At the SevenNet-l3i5 (machine-learned potential) level, Sc₆GaN₇ (space group Immm) shows a bulk elastic modulus of 199 GPa.
At the DFT (PBEsol) level, MgScSe2I (space group I-4m2) (at 1.5 GPa) shows a cell volume per atom of 28 Å³/atom.